Simulation summary

PtAuF6 [P-1] / r²SCAN / valence-band density-of-states effective mass 11 m0 / effective density of states for holes at T = 300 K 9.2e+20 cm^-3 / energy separation to the next valence band of the same spin 0.00 eV
Rb3Sr2RhO6 [C2/m] / r²SCAN / magnetization 0.11 T
AgAlP2O7 [P2_1/c] / r²SCAN / ⟨V_Bader⟩(Ag) 18.4 Å3 / ⟨V_Bader⟩(Al) 3.2 Å3 / ⟨V_Bader⟩(P) 2.7 Å3 / ⟨V_Bader⟩(O) 13.6 Å3
C13H11ClF3NO2 [P-1] / r2SCAN+rVV10 / average electron effective mass 19.00 m0